- IrMg4La in Pmma: r2SCAN small-sphere absorption in water over the 400–700 nm range 23 μm²/μm³, small-sphere absorption in water over the 700–1350 nm range 5.2 μm²/μm³
- TiNb2 in C2/m: r2SCAN small-sphere absorption in water over the 400–700 nm range 14 μm²/μm³, small-sphere absorption in water over the 700–1350 nm range 3.5 μm²/μm³
- La5TlTe4 in I4/m: r²SCAN+rVV10 small-sphere absorption in water over the 400–700 nm range 20 μm²/μm³, small-sphere absorption in water over the 700–1350 nm range 11 μm²/μm³
- InRu5Zr2B2 in P4/mbm: r2SCAN small-sphere absorption in water over the 400–700 nm range 8.9 μm²/μm³, small-sphere absorption in water over the 700–1350 nm range 5.4 μm²/μm³